Computed values

When a C atom (bonded to 3 H and C; one of 2 alike) of intact adsorbed AlMe2(OiPr) on Ru(0001)-p(2×2)-O (θ = 1/4, hcp sites) (areal coverage of 0.99 per square nanometer) is calculated with r2SCAN ΔSCF on r2SCAN+rVV10 geometries (remark: its lab check passed, but had no case like this), the core-level C 1s binding energy (from the Fermi level, calibrated to one measured line) is 284.12 eV. When a C atom (bonded to 3 H and In; one of 3 alike) of intact adsorbed InMe3 on (2×2) phase of fcc-site O on Ir(111) at 1/4 ML coverage (areal coverage of 0.98 per square nanometer) is calculated with RPBE ΔSCF on r2SCAN+rVV10 geometries (remark: its lab check passed, but had no case like this; at best metastable, as a reacted form is lower), the core-level C 1s binding energy (from the Fermi level, calibrated to one measured line) is 282.03 eV. We ran PBEsol ΔSCF on r2SCAN+rVV10 geometries on a C atom (in C2H6N; bonded to 3 H and N; one of 2 alike) of the adsorbed product of the step SiMe3(NMe2) → SiMe3* + NMe2* on bare (111) surface of cubic bixbyite In<sub>2</sub>O<sub>3</sub> (areal coverage of 0.56 per square nanometer) (remark: its lab check passed, but had no case like this; the product may have lower forms) and found that its core-level C 1s binding energy (from the vacuum level of the adsorbate-free surface, calibrated to one measured line) is 290.37 eV. When a C atom (in CH3; bonded to 3 H, and to O of the surface) of reacted CH2 (turned into CH3 (with H from the slab, on O)) on hydroxylated monoclinic HfO2(-111), with 2.3 terminal OH and 2.3 bridging OH per nm² (coverage 0.76 per nm²) is calculated with r2SCAN ΔSCF on r2SCAN+rVV10 geometries (remark: its lab check passed, but had no case like this; other products may be lower), the core-level C 1s binding energy (from the vacuum level of the adsorbate-free surface, calibrated to one measured line) is 290.96 eV. When a C atom (in C2H5; bonded to 2 H and C, and to 2 Rh of the surface; one of 2 alike) of reacted GaEt3 (split into C2H5Ga (on Rh) and 2 × C2H5 (on Rh)) on adsorbate-free Rh(111) (areal coverage of 1.01 per square nanometer) is calculated with PBEsol ΔSCF on r2SCAN+rVV10 geometries (remark: its lab check passed, but had no case like this; other products may be lower), the core-level C 1s binding energy (from the Fermi level, calibrated to one measured line) is 284.01 eV. We ran r2SCAN ΔSCF on r2SCAN+rVV10 geometries on a C atom (bonded to 3 H and C; one of 4 alike) of gaseous tetrakis(ethylmethylamido)hafnium (Hf(NEtMe)4) (gas phase, single molecule) (remark: its lab check passed, but lacked some of these elements) and found that its core-level C 1s binding energy (from the vacuum level, calibrated to one measured line) is 290.10 eV, its core-level C 1s binding-energy shift (relative to C bonded to 4 H in gaseous CH4) is -0.74 eV, its initial-state part of the C 1s shift (relative to C bonded to 4 H in gaseous CH4) is 0.11 eV and its final-state (screening) part of the C 1s shift (relative to C bonded to 4 H in gaseous CH4) is -0.85 eV. When a C atom (in C6H5S; bonded to 2 C and S) of reacted PhSH (split into C6H5S (on Zr) and H (on O)) on hydroxylated (-111) face of monoclinic-phase ZrO<sub>2</sub> bearing 4.5 bridging OH groups per square nanometer (areal coverage of 0.75 per square nanometer) is calculated with PBEsol ΔSCF on r2SCAN+rVV10 geometries (remark: its lab check passed, but had no case like this; other products may be lower), the core-level C 1s binding energy (from the vacuum level of the adsorbate-free surface, calibrated to one measured line) is 289.60 eV. We ran RPBE ΔSCF on r2SCAN+rVV10 geometries on a C atom (in C8H13Pt; bonded to H, 2 C and Pt) of reacted Pt(MeCp)Me3 (split into C8H13Pt (on W) and CH3 (on W)) on adsorbate-free W(110) (areal coverage of 0.88 per square nanometer) (remark: its lab check passed, but had no case like this; other products may be lower) and found that its core-level C 1s binding energy (from the Fermi level, calibrated to one measured line) is 284.37 eV. When a C atom (bonded to H and 2 O) of intact adsorbed HCOOH on F/a-Al<sub>2</sub>O<sub>3</sub> at 7.2 F atoms nm⁻² (areal coverage of 0.90 per square nanometer) is calculated with r2SCAN ΔSCF on r2SCAN+rVV10 geometries (remark: its lab check passed, but had no case like this; one small patch, and a learned potential made the glass; the surface is metastable, as it has a lower form; less sure, as electrons probably drifted into a level that the hole pulls down), the core-level C 1s binding energy (from the vacuum level of the adsorbate-free surface, calibrated to one measured line) is 296.74 eV. We ran r2SCAN ΔSCF on r2SCAN+rVV10 geometries on a C atom (bonded to 3 H and O; one of 4 alike) of intact adsorbed Hf(OMe)4 on a-SiO<sub>2</sub> (4.1 OH/nm²) (areal coverage of 0.69 per square nanometer) (remark: its lab check passed, but had no case like this; one small patch, and a learned potential made the glass; the surface is metastable, as it has a lower form) and found that its core-level C 1s binding energy (from the vacuum level of the adsorbate-free surface, calibrated to one measured line) is 291.67 eV. When a C atom (bonded to H and 2 C; one of 3 alike) of intact adsorbed (benzene)(1,3-cyclohexadiene)ruthenium on pristine TiN(100) (areal coverage of 0.86 per square nanometer) is calculated with PBEsol ΔSCF on r2SCAN+rVV10 geometries (remark: its lab check passed, but had no case like this; partly dissociated, with a bond stretched by over 18%), the core-level C 1s binding energy (from the Fermi level, calibrated to one measured line) is 284.33 eV. We ran RPBE ΔSCF on r2SCAN+rVV10 geometries on a C atom (bonded to O and Co, and to 2 Ru and Al of the surface; one of 2 alike) of intact adsorbed Co(CO)3(NO) on pristine RuAl(110) (areal coverage of 1.00 per square nanometer) (remark: its lab check passed, but had no case like this; at best metastable, as a reacted form is lower) and found that its core-level C 1s binding energy (from the Fermi level, calibrated to one measured line) is 285.32 eV. When a C atom (in C4H10AlO; bonded to 3 H and C; 2.8 Å above the adsorbate-free surface's top heavy atom) of reacted AlMe2(OiPr) (split into C4H10AlO (on Mo) and CH3 (on Mo)) on bare Mo(110) (coverage 0.89 per nm²) is calculated with PBEsol ΔSCF on r2SCAN+rVV10 geometries (remark: its lab check passed, but had no case like this; other products may be lower), the core-level C 1s binding energy (from the Fermi level, calibrated to one measured line) is 284.73 eV. We ran r2SCAN ΔSCF on r2SCAN+rVV10 geometries on a C atom (in C2H11AlHfN3; bonded to 3 H and Al; C-Al 1.97 Å) of the adsorbed product of the step Hf-N-H* + AlMe3 → Hf-N-AlMe2* + CH4 (earlier: HfCl4 binds at N-H and loses Cl as HCl, then NH3 replaces the grafted group's Cl with NH2, releasing HCl (three times)) on Si<sub>3</sub>N<sub>4</sub>(0001) (β phase, NH<sub>2</sub>: 6.0 nm⁻², NH: 6.0 nm⁻²) (areal coverage of 0.67 per square nanometer) (remark: its lab check passed, but had no case like this; the product may have lower forms) and found that its core-level C 1s binding energy (from the vacuum level of the adsorbate-free surface, calibrated to one measured line) is 286.82 eV. When a C atom (in C3H9Si; bonded to 3 H and Si; one of 3 alike) of the adsorbed product of the step SiMe3(NMe2) → SiMe3* + NMe2* on bare TiO<sub>2</sub> anatase (101) surface (areal coverage of 0.86 per square nanometer) is calculated with r2SCAN ΔSCF on r2SCAN+rVV10 geometries (remark: its lab check passed, but had no case like this; the product may have lower forms), the core-level C 1s binding energy (from the vacuum level of the adsorbate-free surface, calibrated to one measured line) is 289.56 eV. When a C atom (bonded to O and 3 C) of gaseous 1-dimethylamino-2-methyl-2-propanol (Hdmamp) (gas phase, single molecule) is calculated with PBEsol ΔSCF on r2SCAN+rVV10 geometries, the core-level C 1s binding energy (from the vacuum level, calibrated to one measured line) is 291.89 eV and the core-level C 1s binding-energy shift (relative to C bonded to 4 H in gaseous CH4) is 1.05 eV. We ran RPBE ΔSCF on r2SCAN+rVV10 geometries on a C atom (bonded to H and 2 C, and to Ta of the surface; C-C 1.37 to 1.49 Å, C-surface Ta 2.78 Å; one of 2 alike) of intact adsorbed pyridine on bare, distorted (100) surface of cubic TaN (areal coverage of 0.65 per square nanometer) (remark: its lab check passed, but had no case like this; the thin slab distorts; the surface is metastable, as it has a lower form; the slab is probably too thin, so it may be 0.4 eV off) and found that its core-level C 1s binding energy (from the Fermi level, calibrated to one measured line) is 284.53 eV. We ran HSE06 ΔSCF on r2SCAN+rVV10 geometries on a C atom (in C9H24HfN3; bonded to 3 H and N; one of 3 alike) of the adsorbed product of the step Si-H* + Hf(NEtMe)4 → Si-Hf(NEtMe)3* + HNEtMe on Si(111) surface with each outermost Si atom capped by one H atom (areal coverage of 0.87 per square nanometer) (remark: its lab check passed, but had no case like this; the product may have lower forms) and found that its core-level C 1s binding energy (from the vacuum level of the adsorbate-free surface, calibrated to one measured line) is 290.64 eV. When a C atom (bonded to H and 2 C; the 2nd highest in binding energy of 3 such; one of 6 alike) of gaseous triphenylbismuth (BiPh3) (isolated molecule) is calculated with r2SCAN ΔSCF on r2SCAN+rVV10 geometries (remark: its lab check passed, but lacked some of these elements), the core-level C 1s binding energy (from the vacuum level, calibrated to one measured line) is 289.89 eV, the core-level C 1s binding-energy shift (relative to C bonded to 4 H in gaseous CH4) is -0.95 eV, the initial-state part of the C 1s shift (relative to C bonded to 4 H in gaseous CH4) is 0.73 eV and the final-state (screening) part of the C 1s shift (relative to C bonded to 4 H in gaseous CH4) is -1.68 eV. When a C atom (bonded to H and 2 C; one of 2 alike) of gaseous bis(acetylacetonato)palladium (Pd(acac)2) (gas phase, single molecule) is calculated with PBEsol ΔSCF on r2SCAN+rVV10 geometries (remark: its lab check passed, but lacked some of these elements), the core-level C 1s binding energy (from the vacuum level, calibrated to one measured line) is 289.59 eV and the core-level C 1s binding-energy shift (relative to C bonded to 4 H in gaseous CH4) is -1.25 eV. We ran PBEsol ΔSCF on r2SCAN+rVV10 geometries on a C atom (in C2H5Zn; bonded to 2 H, C and Zn) of the adsorbed product of the step O-H* + ZnEt2 → O-ZnEt* + C2H6 on hydroxyl-covered wurtzite-type ZnO(0001) bearing 5.6 bridge-bonded OH groups per square nanometer (areal coverage of 0.92 per square nanometer) (remark: its lab check passed, but had no case like this; the slab has an unscreened polarization field; the slab's own field lowers the top's lines by roughly 0.2 eV against the substrate's; the product may have lower forms) and found that its core-level C 1s binding energy (from the vacuum level of the adsorbate-free surface, calibrated to one measured line) is 287.29 eV. We ran PBEsol ΔSCF on r2SCAN+rVV10 geometries on a C atom (bonded to 2 H, O and C; one of 4 alike) of intact adsorbed Si(OEt)4 on pristine NiAl(110) (areal coverage of 1.08 per square nanometer) (remark: its lab check passed, but had no case like this; partly dissociated, with a bond stretched by over 18%; the hole is probably overscreened in this small cell) and found that its core-level C 1s binding energy (from the Fermi level, calibrated to one measured line) is 286.74 eV. We ran r2SCAN ΔSCF on r2SCAN+rVV10 geometries on a C atom (bonded to 3 H and N; one of 6 alike) of intact adsorbed In(NMe2)3 on bare, unpassivated amorphous InGaZnO<sub>4</sub> (areal coverage of 0.86 per square nanometer) (remark: its lab check passed, but had no case like this; one small patch, and a learned potential made the glass) and found that its core-level C 1s binding energy (from the vacuum level of the adsorbate-free surface, calibrated to one measured line) is 291.40 eV. We ran RPBE ΔSCF on r2SCAN+rVV10 geometries on a C atom (in C4CoO4; bonded to O and Co, and to Co of the surface) of reacted Co2(CO)8 (split into 2 × C4CoO4 (on Co and Si)) on uncovered (111) face of CoSi<sub>2</sub> with a terminal silicon–cobalt–silicon trilayer (areal coverage of 0.91 per square nanometer) (remark: its lab check passed, but had no case like this; other products may be lower) and found that its core-level C 1s binding energy (from the Fermi level, calibrated to one measured line) is 285.65 eV. We ran RPBE ΔSCF on r2SCAN+rVV10 geometries on a C atom (bonded to 2 H, O and C; one of 2 alike) of gaseous diethoxy(methyl)silane (SiHMe(OEt)2) (gas phase, single molecule) and found that its core-level C 1s binding energy (from the vacuum level, calibrated to one measured line) is 292.03 eV and its core-level C 1s binding-energy shift (relative to C bonded to 4 H in gaseous CH4) is 1.19 eV. When a C atom (bonded to N and 2 C; C-N 1.36 Å, C-C 1.39 to 1.41 Å) of gaseous benzotriazole (gas phase, single molecule) is calculated with PBEsol ΔSCF on r2SCAN+rVV10 geometries, the core-level C 1s binding energy (from the vacuum level, calibrated to one measured line) is 291.87 eV and the core-level C 1s binding-energy shift (relative to C bonded to 4 H in gaseous CH4) is 1.03 eV. When a C atom (bonded to 2 N and C) of gaseous N,N'-dimethylacetamidine (HMe-amd) (gas phase, single molecule) is calculated with RPBE ΔSCF on r2SCAN+rVV10 geometries, the core-level C 1s binding energy (from the vacuum level, calibrated to one measured line) is 291.86 eV and the core-level C 1s binding-energy shift (relative to C bonded to 4 H in gaseous CH4) is 1.02 eV. We ran PBEsol ΔSCF on r2SCAN+rVV10 geometries on a C atom (bonded to H and 2 C; C-C 1.39 Å; the lower in binding energy of 2 such) of gaseous aniline (gas phase, single molecule) and found that its core-level C 1s binding energy (from the vacuum level, calibrated to one measured line) is 289.77 eV and its core-level C 1s binding-energy shift (relative to C bonded to 4 H in gaseous CH4) is -1.07 eV. We ran r2SCAN ΔSCF on r2SCAN+rVV10 geometries on a C atom (bonded to 3 H and C; one of 12 alike) of gaseous tetrakis(tert-butoxo)zirconium (Zr(OtBu)4) (gas phase, single molecule) (remark: its lab check passed, but lacked some of these elements) and found that its core-level C 1s binding energy (from the vacuum level, calibrated to one measured line) is 290.01 eV, its core-level C 1s binding-energy shift (relative to C bonded to 4 H in gaseous CH4) is -0.83 eV, its initial-state part of the C 1s shift (relative to C bonded to 4 H in gaseous CH4) is 0.07 eV and its final-state (screening) part of the C 1s shift (relative to C bonded to 4 H in gaseous CH4) is -0.90 eV. When a C atom (in C4F5; bonded to 2 F and C, and to Si of the surface) of reacted hexafluorobutadiene (split into C4F5 (on Ni and Si) and F (on Si)) on clean NiSi(010) (Pnma setting, b the shortest axis) (areal coverage of 0.89 per square nanometer) is calculated with PBEsol ΔSCF on r2SCAN+rVV10 geometries (remark: its lab check passed, but had no case like this; the thin slab distorts; the surface is metastable, as it has a lower form; other products may be lower), the core-level C 1s binding energy (from the Fermi level, calibrated to one measured line) is 287.70 eV. We ran HSE06 ΔSCF on r2SCAN+rVV10 geometries on a C atom (bonded to 4 Cl) of gaseous carbon tetrachloride (CCl4) (gas phase, single molecule) and found that its core-level C 1s binding energy (from the vacuum level, calibrated to one measured line) is 296.78 eV and its core-level C 1s binding-energy shift (relative to C bonded to 4 H in gaseous CH4) is 5.94 eV.